{"compound": "clean (110) surface of InP", "system": "surface In atom (bonded to 3 P, and to Ru of the adsorbate; 0.2 Å below the adsorbate-free surface's top heavy atom) beside reacted RuO4 (split into O3Ru (on In and P) and O (on In and P)), θ = 0.68 nm⁻²", "method": "r2SCAN ΔSCF on r2SCAN+rVV10 geometries", "remark": "its lab check passed, but had no case like this; other products may be lower", "In 3d5/2 core-level shift with respect to the substrate line [eV]": -0.48, "In 3d5/2 XPS shift due to initial-state effects, measured from the substrate's own peak [eV]": -0.57, "final-state component of the In 3d5/2 CLS (referenced to the substrate line) [eV]": 0.09}